Computed values

reaction Al(CH₃)₂Cl* → Al(CH₃)Cl* + CH₃* on Al-terminated Al₃Ti(110) precovered with 3.6 CH₃CH(CH₃)O per nm², 1.4 nm² surface supercell
functional: optB88-vdW//rev-vdW-DF2
remark: the same calculation in rev-vdW-DF2 missed its lab check on clean surfaces' barriers; the layer rearranges into a higher form than its reference, and a lower one may exist; an adsorbed state may be short-lived; no saddle, and the path may rise further
energy of the proposed path's top above the adsorbed reactant: 0.52 eV

GaN (P6₃mc, hexagonal), interstitial O at the threading mixed (a+c) dislocation, 1/3⟨11-23⟩ dislocation on (1-100), line parallel to [0001], energetically preferred core among those found, defect–defect distance along the line 10.4 Å
functional: dielectric-dependent r²SCAN hybrid on r²SCAN geometries
remark: the same calculation in r2SCAN missed its lab check in Si; the core shifts or is rebuilt, so it depends on the defects' spacing; may not be converged with the cell's size
binding energy to the dislocation (positive if they attract, Fermi level at mid-gap, charge +1 at the core and 0 in the bulk): 4.50 eV

heavily iodine-doped In₂O₃ (Ia-3) with 4.17% oxygen-site substitution (1.9×10²¹ cm⁻³), periodic dopants in charge state q = 0, undoped lattice parameters from r2SCAN, w/o SOC
functional: TASK on r²SCAN geometries
remark: not checked against measurements
Fermi level above the conduction band edge (undoped host with as many electrons in rigid bands): 1.593 eV
density of states at the Fermi level (undoped host with as many electrons in rigid bands): 2.4e+21 per eV per cm³

reaction NiCp(NO)* + H* → Ni(NO)* + CpH* on Al-terminated NiAl(100)
functional: harmonic transition-state theory on optB88-vdW//rev-vdW-DF2
remark: the same calculation in rev-vdW-DF2 missed its lab check on barriers; only an estimate, as no saddle converged
log10 of the backward rate constant in s⁻¹ (300 °C, per site at unit coverages): -5.4

reaction WF₆* + H* → WF₅* + HF* on Si-terminated tetragonal WSi₂(112) precovered with 7.2 H per nm², 1.24 nm² surface supercell
functional: harmonic transition-state theory on RPBE//rev-vdW-DF2
remark: the layer rearranges into a higher form than its reference, and a lower one may exist; only an estimate, as no saddle converged; may be too fast, as any rise to the separated fragments isn't counted
log10 of the forward rate constant in s⁻¹ (200 °C, per site at unit coverages): -7.4
log10 of the forward rate constant in s⁻¹ (300 °C, per site at unit coverages): -3.4
log10 of the forward rate constant in s⁻¹ (400 °C, per site at unit coverages): -0.6

HfSiO₄ (I4₁/amd, tetragonal), Ti on the Hf site next to a Hf monovacancy, charge -1, spin 1/2, about C1 symmetry, nucleus: Si with 4 O at 1.61 to 1.69 Å, 1.69 Å from the atom with the most spin
functional: HSE06 hybrid DFT
remark: this charge is never the stable one; the isotropic part lacks core polarization
principal ²⁹Si hyperfine value (smallest in size): 30.7 MHz
principal ²⁹Si hyperfine value (middle in size): 33.4 MHz
principal ²⁹Si hyperfine value (largest in size): 34.3 MHz

V_O + N near the interface of amorphous HfO₂ on single-layer WS₂, within non-crystalline HfO₂, 1.1 Å from interface no. 1
functional: r²SCAN+rVV10
remark: one site in one model; a metastable level in HSE06; the same calculation in HSE06 missed its lab check
transition level above valence band of monolayer WS2 (+1/0): 1.41 eV
transition level above valence band of monolayer WS2 (0/-1): 1.22 eV

compacted amorphous SiO₂, reaction Si-O + HCl → Si-Cl + H-O of one molecule with one Si-O bond, search over bonds of this kind, lowest result
functional: r²SCAN+rVV10
remark: barely checked against measurements; the glass is a bond-switching model; probably about 0.2 eV too low, to judge by coupled cluster on molecules; a higher saddle may lie on the way
transition-state energy (relative to the free gas and the empty glass): 0.62 eV

Al migration along the fcc Cu Σ11 (332)[1-10] symmetric tilt GB
functional: r2SCAN meta-GGA
remark: this method missed its lab check
activation energy including any defect formation (along [1-10]): 1.22 eV
activation energy including any defect formation (along [11-3]): 1.65 eV

β-Ga₂O₃ (C2/m, monoclinic), In on the Ga site next to Si on the Ga site, q = +1, 6-fold and 4-fold coordinated Ga sites, host Ga–O bond lengths 1.94–2.07 Å and 1.84–1.87 Å, respectively
functional: r2SCAN meta-GGA
Bader charge of O (one atom 2.8 Å from the defect's centre): -1.50 e
Bader charge of O (one atom 2.9 Å from the defect's centre, the lower in value of 2 sorts there): -1.51 e
Bader charge of O (one atom 2.9 Å from the defect's centre, the higher in value of 2 sorts there): -1.30 e
Bader charge of O (one atom 3.2 Å from the defect's centre): -1.29 e
Bader charge of O (one atom 3.3 Å from the defect's centre): -1.30 e
Bader charge of Ga (one atom 3.6 Å from the defect's centre): 2.00 e

Co diffusion along the Σ7 (21-30)[0001] symmetric tilt grain boundary in hcp Ru
functional: r2SCAN meta-GGA
remark: this method missed its lab check; may depend on the cell's width
activation energy including any defect formation (along [0001]): 2.15 eV
activation energy in the easiest direction minus the bulk's: -2.66 eV
activation energy in the easiest direction minus the bulk's, plus the segregation energy: -3.23 eV

polar orthorhombic (Pca21) Hf0.5Zr0.5O2 with Al on 3.12% of the cation sites and P on 3.12% of the cation sites, stress-free, one quasi-random Hf15Zr15AlPO64 cell, uniform polarization reversal with the polar and spacer layers swapping roles
functional: r²SCAN+rVV10
remark: the band's highest image may be no saddle; another path to the same state is lower
volume per cation site (at the transition state): 36.15 Å³
theoretical band gap (at the transition state): 4.56 eV

the reaction cyclo[CH2CH2CHCHCH2CHCHCH]* + O* → cyclo[CCHCH2CH2CHCHCH2CH]* + OH* on Pt(111)
functional: rev-vdW-DF2
C-H distance in the transition state (breaking bond): 1.44 Å
H-O distance in the transition state (forming bond): 1.34 Å
magnitude of the transition state's imaginary frequency (rigid slab): 1690 cm-1
net Bader charge on the adsorbate in the transition state: -0.49 e
zero-point correction to the forward barrier: -0.17 eV

amorphous In-Ga oxide (In:Ga = 2:1), O atom (neighbours Ga at 1.91 Å (which has 4 O), In at 2.15 Å (4 O), In at 2.23 Å (6 O), In at 2.30 Å (5 O); 2.61 Å from the defect) at an O vacancy with one H 2.6 Å away (charge -1; as H on metal; the missing O was bonded to 3 In and 1 Ga; the metals nearest to the vacant site are In at 1.7 Å, Ga at 2.2 Å, In at 2.2 Å, Ga at 2.5 Å and Ga at 3.5 Å)
functional: HSE06 on r²SCAN geometries
remark: such values missed their lab check; a learned potential made the glass; metals trap two of the electrons, and in HSE06 such forms are almost never as stable as charge +1; the sign means little, as η is near 1
quadrupole coupling C_Q of ¹⁷O: 1.82 MHz
field-gradient asymmetry η: 1

InP (F-43m), recoiling P atom, bonded to 4 In, 144-atom cell at 0 K, kicked about 3° off [-1-1-1], 3° from pointing at a bonded neighbour, on a line that passes 0.1 Å from the In atom 2.5 Å ahead, one trajectory after a recoil of 17.2 eV
functional: r²SCAN molecular dynamics
remark: may be off, as a trajectory didn't conserve energy well
kinetic energy of the struck atom (at 435.34 fs): 0.06 eV
kinetic energy of the struck atom (at 650.77 fs): 0.96 eV
kinetic energy of the struck atom (at 976.09 fs): 0.22 eV

N solute at the bcc W Σ7 (321)[-111] STGB, interstitial segregant, 2.66 atoms/nm² of boundary
functional: PBEsol+SOC + Landauer transport
remark: the same calculation in r2SCAN missed its lab check on pure metals' clean boundaries; may not be converged
specific resistance added to the clean boundary's: 0.26 fΩ m²
specific resistance: 1.55 fΩ m²
mean electron reflection probability: 54.5 %
Landauer conductance per area: 0.3527 ×10¹⁵ S/m²

polar orthorhombic Hf₀.₅Zr₀.₅O₂ (Pca2₁) with N on 3.12% of anion sites, charge-compensated by vacancies on 1.56% of O sites, (111) epitaxial film, biaxial strain of 0%, alloy modelled by one Hf₁₆Zr₁₆O₆₁N₂ SQS, spatially uniform switching where the spacer layers turn polar and the polar layers turn into spacers
functional: DFT (PBEsol)
remark: not checked against measurements
switching barrier: 62.6 meV per formula unit
energy of the reversed state relative to the start, with the dopants left in place: 35.6 meV per formula unit
spontaneous polarization (half the charge switched along c): 51.8 μC/cm²

zinc-blende BN, Ni on the B site, charge 0, spin 3/2, about Td symmetry, nucleus: B with 4 N at 1.53 to 1.58 Å, 2.6 Å from the atom with the most spin, mean of 12 alike
functional: DD-PBE0 on HSE06 geometries
isotropic ¹¹B hyperfine coupling a: -1.11 MHz
axial ¹¹B hyperfine coupling b (A∥ = a + 2b): 1.10 MHz
net spin on the atom (in its Voronoi cell): 0.004 electrons

monoclinic ZrO₂, Rh on the Zr site, atoms exchanged with reservoirs of the pure elements
functional: HSE06 hybrid DFT
remark: an unsure finite-size correction; a hybrid suits this metal reservoir poorly; not checked against measurements
formation energy with Fermi level at valence band top (charge -5): 30.23 eV

hydroxylated α-Al₂O₃(0001) with 15.3 bridging OH per nm², reaction O-H* + SiF4 → O-SiF3* + HF (first ligand exchange), 1.37 nm² surface cell
functional: r²SCAN+rVV10
length of the new Si-O bond in the product: 1.58 Å

added Ta atom in a-MoN, initial guess: largest voids, structure relaxed, mean across sites
functional: RPBE on r²SCAN geometries
remark: the same calculation in r2SCAN missed its lab check; a learned potential made the glass; some hops end in hardly any well; an estimate, as the glass settled further at some sites; other atoms move most in some hops; single hops understate the barrier to diffusion
solution energy at the easiest hop's saddle (against bulk Ta): 0.82 eV

MgO (Fm-3m), B on Mg's site next to N on O's site, charge +1, spin 1/2, about Cs symmetry, nucleus: O with 6 Mg at 2.00 to 2.14 Å, 3.18 Å from the atom with the most spin, mean of 2 alike
functional: DD-PBE0 on HSE06 geometries
remark: this charge is never the stable one
isotropic ¹⁷O hyperfine coupling a: 0.15 MHz
axial ¹⁷O hyperfine coupling b (A∥ = a + 2b): -0.78 MHz
quadrupole coupling eQVzz/h of ¹⁷O: -0.35 MHz
net spin on the atom (in its Voronoi cell): 0.003 electrons

gas-phase dissociative ionization e⁻ + Ni(OH)(iPr-amd) → Ni(iPr-amd) + OH⁺ + 2 e⁻, iPr-amd: N,N'-diisopropylacetamidinato
functional: r²SCAN-D4//ωB97X-D3(BJ)
remark: not checked against measurements
thermochemical threshold energy at 0 K: 17.09 eV

gaseous Ge(OEt)4, name: tetraethoxygermane
functional: binary-encounter-Bethe (BEB) theory on G0W0 levels//ωB97X-D3(BJ)
remark: not checked against measurements
total electron-impact ionization cross section at 100 eV: 32.9 Å²
total electron-impact ionization cross section at 200 eV: 26.7 Å²
total electron-impact ionization cross section at 500 eV: 15.9 Å²
total electron-impact ionization cross section at 1000 eV: 9.67 Å²

rutile GeO2 (P42/mnm), Hg on Ge's site, charge -1, spin 1/2, about D2h symmetry, nucleus: Ge with 6 O at 1.86 to 1.91 Å, 5.77 Å from the atom with the most spin, mean of 2 alike
functional: DD-PBE0 on HSE06 geometries
net spin on the atom (in its Voronoi cell): 0.000 electrons

amorphous In-Ga-Zn oxide (In:Ga:Zn = 5:1:3), O atom (bonded to 3 In and 1 Ga; 3.12 Å from the defect) at an O vacancy with one H 2.5 Å away (charge -1; as H on metal; the missing O was bonded to 3 In and 1 Zn; the metals nearest to the vacant site are In at 1.6 Å, In at 1.8 Å, Zn at 2.7 Å, In at 2.7 Å and In at 3.3 Å)
functional: r2SCAN meta-GGA
remark: such values missed their lab check; a learned potential made the glass; metals trap two of the electrons, and in HSE06 such forms are almost never as stable as charge +1
quadrupole coupling C_Q of ¹⁷O: -1.77 MHz
field-gradient asymmetry η: 0.45

Be-doped AlAs (F-43m, 6.8×10²⁰ cm⁻³, 3.12% of Al sites substituted), periodic dopants in charge state q = 0, undoped lattice parameters from r2SCAN, w/o SOC
functional: LAK on r²SCAN geometries
remark: not checked against measurements
Fermi level below the valence band edge (undoped host with as many holes in rigid bands): 0.146 eV
density of states at the Fermi level (undoped host with as many holes in rigid bands): 6.9e+21 per eV per cm³

4H-SiC (P6₃mc, hexagonal), Ga on the Si site next to O on the C site, energetically preferred configuration in each charge state
functional: HSE06 hybrid DFT
remark: not checked against measurements
change in formation energy at a hydrostatic volume change of -1.5% (charge 0): 107 meV
change in formation energy at a hydrostatic volume change of +1.5% (charge 0): -111 meV
change in formation energy at +2% biaxial strain in the (001) plane (charge 0): -346 meV
change in formation energy at -1% strain under uniaxial stress along [100] in the most favourable orientation (charge 0): 20 meV
change in formation energy at +1% strain under uniaxial stress along [100] in the most favourable orientation (charge 0): -113 meV

vapor-phase ligand metathesis of TiH₂Cl₂ with BH₃ giving TiH₃Cl and BH₂Cl
functional: collision-limit rate theory on r²SCAN-D4//ωB97X-D3(BJ)
remark: not checked against measurements; no saddle was found, and the real rate may be far lower; the pair may be trapped as a complex
log10 of an upper bound on the rate constant in cm³ molecule⁻¹ s⁻¹ (100 °C, high-pressure limit): -25.0
log10 of an upper bound on the rate constant in cm³ molecule⁻¹ s⁻¹ (200 °C, high-pressure limit): -21.5
log10 of an upper bound on the rate constant in cm³ molecule⁻¹ s⁻¹ (300 °C, high-pressure limit): -19.3
log10 of an upper bound on the rate constant in cm³ molecule⁻¹ s⁻¹ (400 °C, high-pressure limit): -17.7

cubic Y2O3 (Ia-3), Ge on Y's site next to Zr on Y's site, charge -2, on the Y site with 6 O at 2.25 to 2.33 Å and the Y site with 6 O at 2.28 Å, atom: Ge with 2 O at 1.99 to 2.04 Å, part of the defect
functional: PBEsol ΔSCF on r²SCAN geometries
remark: such values missed their lab check
core-level Ge 2p binding-energy shift (relative to Ge on Y's site at charge +1): -3.55 eV

gaseous BCl2(OSiMe3), name: dichloro(trimethylsiloxy)borane
functional: G0W0@ωB97X-D3(BJ)//ωB97X-D3(BJ)
binding energy of occupied level 13 (counted from the highest, with levels of like energy grouped): 15.7 eV
binding energy of occupied level 14 (counted from the highest, with levels of like energy grouped): 16.3 eV
binding energy of occupied level 15 (counted from the highest, with levels of like energy grouped): 19.1 eV

Si–Cl hydrolysis of SiCl₂(OH)-Cl (aqueous, HF-assisted), microsolvated by 3 extra waters, 1 mol/L etchant, associative route
functional: ωB97M-V/SMD//B3LYP-D4
remark: this method missed its lab check
Gibbs energy of the reactant complex relative to the separated reactants (25 °C): 17.1 kJ/mol